DFT results

KCrO<sub>3</sub>(IO<sub>3</sub>) in P2<sub>1</sub>/c, no. 14 was studied in r²SCAN+rVV10 shifted to the HSE06 gap, where its refractive index at 589 nm for light polarized almost perpendicular to the bc plane equals 2.05, its refractive index at 589 nm for light polarized along b equals 2.06 and its RI at 589 nm (7° from the c axis) equals 2.17. RbCeBr<sub>5</sub> in C2/c, no. 15 was studied in r²SCAN+rVV10 shifted to the HSE06 gap, where its RI at 589 nm (10° from the c axis) equals 2.08, its refractive index at 589 nm for light polarized along b equals 2.25 and its refractive index at 589 nm for light polarized almost perpendicular to the bc plane equals 2.29. Within r²SCAN+U+rVV10 shifted to the HSE06 gap, PuTiBr<sub>6</sub> in C2/m, no. 12 is found to have a refractive index at 589 nm for light polarized along b of 1.96, a RI at 589 nm (44° from the c axis) of 2.09 and a n(589 nm) at 27° from the a axis of 2.17. Tl<sub>2</sub>PtBr<sub>2</sub>Cl<sub>2</sub> in Pmm2, no. 25 was studied in r²SCAN+rVV10 shifted to the HSE06 gap, where its RI at 589 nm (along a) equals 2.04, its refractive index at 589 nm for light polarized along b equals 2.17 and its refractive index for 589 nm light polarised parallel to the c-axis equals 2.17. Within r²SCAN shifted to the HSE06 gap, Rb<sub>3</sub>Tm(BO<sub>3</sub>)<sub>2</sub> in P-3m1, no. 164 is found to have an index of refraction at 589 nm for light polarized perpendicular to the c-axis of 1.68 and a refractive index for 589 nm light polarised parallel to the c-axis of 1.63. Al<sub>3</sub>Pu(BO<sub>3</sub>)<sub>4</sub> in C2, no. 5 was studied in r²SCAN shifted to the HSE06 gap, where its n(589 nm) at 44° from the a axis equals 1.69, its RI at 589 nm (21° from the c axis) equals 1.75 and its refractive index at 589 nm for light polarized along b equals 1.75. K<sub>3</sub>SbBr<sub>2</sub>F<sub>6</sub> in C2/m, no. 12 was studied in r²SCAN shifted to the HSE06 gap, where its refractive index at 589 nm for light polarized along b equals 1.48, its index of refraction for 589 nm light polarized perpendicular to the bc-plane equals 1.48 and its refractive index for 589 nm light polarised parallel to the c-axis equals 1.50. As measured, Ag2SO4 (Fddd) has a refractive index of 1.758. Within r²SCAN shifted to the HSE06 gap, orthorhombic Ag2SO4 in Fddd is found to have a RI at 589 nm (along a) of 1.85, a refractive index at 589 nm for light polarized along b of 1.82 and a refractive index for 589 nm light polarised parallel to the c-axis of 1.81. C<sub>32</sub>H<sub>34</sub>N<sub>2</sub>O<sub>2</sub>S<sub>2</sub> in P-1, no. 2 was studied in r²SCAN+rVV10 shifted to the HSE06 gap, where its RI at 589 nm (30° from the c axis) equals 1.42, its n(589 nm) at 45° from the a axis equals 1.60 and its principal refractive index at 589 nm (36° from b) equals 2.22. Within r²SCAN shifted to the HSE06 gap, Ca2NbWN5 in Cmc21 is found to have a RI at 589 nm (along a) of 2.98, a refractive index at 589 nm for light polarized along b of 2.88 and a refractive index for 589 nm light polarised parallel to the c-axis of 2.58. Na6OSe2 in P-3m1 was studied in r²SCAN shifted to the HSE06 gap, where its index of refraction at 589 nm for light polarized perpendicular to the c-axis equals 2.08 and its refractive index for 589 nm light polarised parallel to the c-axis equals 2.09. AlSe in P6<sub>3</sub>mc, no. 186 was studied in r²SCAN+rVV10 shifted to the HSE06 gap, where its index of refraction at 589 nm for light polarized perpendicular to the c-axis equals 2.74 and its refractive index for 589 nm light polarised parallel to the c-axis equals 2.57. HoB<sub>12</sub>H<sub>12</sub> in C2/c, no. 15 was studied in r²SCAN shifted to the HSE06 gap, where its RI at 589 nm (7° from the c axis) equals 1.68, its refractive index at 589 nm for light polarized almost perpendicular to the bc plane equals 1.86 and its refractive index at 589 nm for light polarized along b equals 1.98. Hg<sub>2</sub>GeS<sub>4</sub> in I-42m, no. 121 was studied in r²SCAN+rVV10 shifted to the HSE06 gap, where its index of refraction at 589 nm for light polarized perpendicular to the c-axis equals 2.94 and its refractive index for 589 nm light polarised parallel to the c-axis equals 2.75. C<sub>5</sub>H<sub>9</sub>Cl<sub>4</sub>FeN<sub>2</sub> in P2<sub>1</sub>, no. 4 was studied in r²SCAN+rVV10 shifted to the HSE06 gap, where its refractive index at 589 nm for light polarized along b equals 1.74, its RI at 589 nm (38° from the c axis) equals 1.74 and its n(589 nm) at 38° from the a axis equals 1.78. Cs<sub>2</sub>CuCl<sub>3</sub>F in Immm, no. 71 was studied in r²SCAN+rVV10 shifted to the HSE06 gap, where its RI at 589 nm (along a) equals 2.34, its refractive index at 589 nm for light polarized along b equals 1.63 and its refractive index for 589 nm light polarised parallel to the c-axis equals 1.78. K<sub>2</sub>Al<sub>2</sub>Sb<sub>2</sub>O<sub>7</sub> in P-3m1, no. 164 was studied in r²SCAN shifted to the HSE06 gap, where its index of refraction at 589 nm for light polarized perpendicular to the c-axis equals 1.83 and its refractive index for 589 nm light polarised parallel to the c-axis equals 1.75. Y<sub>3</sub>BiSe<sub>6</sub> in P2<sub>1</sub>/m, no. 11 was studied in r²SCAN+rVV10 shifted to the HSE06 gap, where its n(589 nm) at 30° from the a axis equals 3.34, its refractive index at 589 nm for light polarized along b equals 3.43 and its RI at 589 nm (11° from the c axis) equals 3.45. Within r²SCAN+U+rVV10 shifted to the HSE06 gap, K2LiMnBr5 in Cmc21 is found to have a RI at 589 nm (along a) of 1.77, a refractive index at 589 nm for light polarized along b of 1.77 and a refractive index for 589 nm light polarised parallel to the c-axis of 1.78. C<sub>8</sub>H<sub>18</sub>N<sub>8</sub>O<sub>4</sub>S<sub>2</sub> in P2<sub>1</sub>/c, no. 14 was studied in r²SCAN+rVV10 shifted to the HSE06 gap, where its RI at 589 nm (42° from the c axis) equals 1.67, its refractive index at 589 nm for light polarized along b equals 1.70 and its n(589 nm) at 24° from the a axis equals 1.94. Within r²SCAN shifted to the HSE06 gap, Cs2NaFeH6 in P-3m1 is found to have an index of refraction at 589 nm for light polarized perpendicular to the c-axis of 1.69 and a refractive index for 589 nm light polarised parallel to the c-axis of 1.67. BaSrMnSe<sub>3</sub> in Pnma, no. 62 was studied in r²SCAN+rVV10 shifted to the HSE06 gap, where its RI at 589 nm (along a) equals 2.47, its refractive index at 589 nm for light polarized along b equals 2.52 and its refractive index for 589 nm light polarised parallel to the c-axis equals 2.48. Within r²SCAN+rVV10 shifted to the HSE06 gap, C<sub>10</sub>H<sub>12</sub>Cl<sub>2</sub>N<sub>2</sub>Si in C2/c, no. 15 is found to have a n(589 nm) at 53° from the a axis of 1.64, a refractive index at 589 nm for light polarized along b of 1.85 and a RI at 589 nm (23° from the c axis) of 1.88. Within r²SCAN shifted to the HSE06 gap + SOC, CsTl<sub>2</sub>Br<sub>2</sub>Cl in I4/mmm, no. 139 is found to have an index of refraction at 589 nm for light polarized perpendicular to the c-axis of 2.13 and a refractive index for 589 nm light polarised parallel to the c-axis of 2.05. K<sub>3</sub>Tl<sub>2</sub>Br<sub>5</sub> in C2/m, no. 12 was studied in r²SCAN+rVV10 shifted to the HSE06 gap, where its refractive index at 589 nm for light polarized along b equals 1.88, its n(589 nm) at 10° from the a axis equals 1.89 and its RI at 589 nm (47° from the c axis) equals 1.90. In experiments on Ge2ON2 (phase not stated), the refractive index is 1.8 (film, GeO2 layer nitrided by long ammonia anneal). Within r²SCAN shifted to the HSE06 gap, Ge<sub>2</sub>ON<sub>2</sub> in Cc, no. 9 is found to have a refractive index at 589 nm for light polarized along b of 1.93, a refractive index at 589 nm for light polarized almost perpendicular to the bc plane of 1.95 and a RI at 589 nm (9° from the c axis) of 2.02. Within r²SCAN shifted to the HSE06 gap, YTa<sub>3</sub>N<sub>6</sub> in P2<sub>1</sub>/m, no. 11 is found to have a n(589 nm) at 32° from the a axis of 3.38, a RI at 589 nm (50° from the c axis) of 3.85 and a refractive index at 589 nm for light polarized along b of 3.86. Within r²SCAN+rVV10 shifted to the HSE06 gap, Ba<sub>6</sub>N<sub>3</sub>HCl<sub>2</sub> in P-3m1, no. 164 is found to have an index of refraction at 589 nm for light polarized perpendicular to the c-axis of 2.46 and a refractive index for 589 nm light polarised parallel to the c-axis of 2.47. KTl<sub>2</sub>F<sub>8</sub> in C2/m, no. 12 was studied in r²SCAN shifted to the HSE06 gap, where its refractive index at 589 nm for light polarized along b equals 1.63, its n(589 nm) at 41° from the a axis equals 1.64 and its RI at 589 nm (35° from the c axis) equals 1.90. NaAgMnBr<sub>6</sub> in P312, no. 149 was studied in r²SCAN+U+rVV10 shifted to the HSE06 gap, where its index of refraction at 589 nm for light polarized perpendicular to the c-axis equals 2.17 and its refractive index for 589 nm light polarised parallel to the c-axis equals 2.01. C<sub>2</sub>H<sub>12</sub>N<sub>6</sub>O<sub>6</sub>S<sub>2</sub>Zn in Fdd2, no. 43 was studied in r²SCAN+rVV10 shifted to the HSE06 gap, where its RI at 589 nm (along a) equals 1.59, its refractive index at 589 nm for light polarized along b equals 1.62 and its refractive index for 589 nm light polarised parallel to the c-axis equals 1.63. Within r²SCAN shifted to the HSE06 gap, YbBi<sub>2</sub>S<sub>4</sub> in Pnma, no. 62 is found to have a RI at 589 nm (along a) of 2.88, a refractive index at 589 nm for light polarized along b of 2.76 and a refractive index for 589 nm light polarised parallel to the c-axis of 2.80.